First-principles data

Calculations on KCr2H6 in I4_1/amd, tetragonal with DFT (r2SCAN) yield a largest local moment of 2.52 μ_B, a magnetization of 0.05 T, an absolute DOS spin polarization at E_F of 23 % and an energy change from FM to the most stable non-FM ordering of -2 meV per magnetic atom.
Calculations on ordered Mg1.5Cd1.5Bi2 in Pm, monoclinic with DFT (r2SCAN) yield a net magnetization of 0.00 μ_B/atom.
With r2SCAN+U, we obtain for Cs4Mn3Br12 in R-3m, rhombohedral a cell volume per atom of 33.8 Å³ per atom.
Calculations on K6BiH2Br in Pmn2_1, orthorhombic with r2SCAN+rVV10 yield a calculated density of 2.83 g/cm^3, a formation energy ΔE_cp relative to the most competing phases of 15 meV per atom and an atomisation energy per atom of 2.13 eV/atom.
Calculations on YAlWO6 in P312, trigonal with DFT (r2SCAN) yield a modulus of elasticity in shear of 80 GPa and a Young's modulus E of 208 GPa.
With DFT (r2SCAN), we obtain for CdZn(SeCN)4 (zinc cadmium selenocyanate) in I-4, tetragonal a calculated density of 3.21 g/cm^3, a formation energy ΔE_cp relative to the most competing phases of 346 meV per atom and an atomisation energy per atom of 4.34 eV/atom. Experiment gives it a density of 3.338 g/cm³ (tetragonal, single crystal, X-ray density).
Calculations on Zr2Ir in I4/mcm, tetragonal with DFT (r2SCAN) yield a formation energy per atom of -0.73 eV/atom.
Calculations on SrI2 (strontium iodide) in Fm-3m, cubic with hybrid DFT (HSE06) yield a theoretical direct gap E_g^dir of 4.01 eV.
Calculations on Sr2LuF7 in I4mm, tetragonal with G₀W₀@r2SCAN (with r2SCAN's spin-orbit coupling added) yield a theoretical spin-orbit-corrected G0W0 minimum direct gap of 9.93 eV and a theoretical ΔE_g (direct minus fundamental, SOC-corrected G0W0) of 0.03 eV.
With r2SCAN+rVV10, we obtain for CaPtO3 in Cmcm a net magnetization of 0.00 μ_B/atom.
With optB86b-vdW, we obtain for Hg2PdI6 in P-1, triclinic a theoretical direct gap E_g^dir of 1.01 eV.
With DFT (PBE), we obtain for UIr3B2 in P6/mmm, hexagonal a calculated density of 17.06 g/cm^3, a formation energy ΔE_cp relative to the most competing phases of -17 meV per atom, an atomisation energy per atom of 7.30 eV/atom and a N(E_F) of 1.07 per eV per atom.
Calculations on KFeO2 in Pna21 (element: Fe) with PBEsol+U+V yield a mean linear-response U of 6.37 eV, a mean extended Hubbard parameter V for metal–ligand pairs (linear response) of 1.59 eV and a PBEsol+U+V d-orbital weight at the VBM of 13 %.
Calculations on Ho3Mg3CuGa2 in P-62m (element: H) with DFT (r2SCAN) yield an average binding energy per inserted H atom of 0.47 eV.
With DFT (PBE), we obtain for CaMgPb in Pnma, orthorhombic a calculated density of 5.29 g/cm^3, a formation energy ΔE_cp relative to the most competing phases of -94 meV per atom, an atomisation energy per atom of 2.56 eV/atom and a N(E_F) of 0.14 per eV per atom.
With DFT (PBE), we obtain for YNiBN in P4/nmm, tetragonal a theoretical bandgap of 0.00 eV.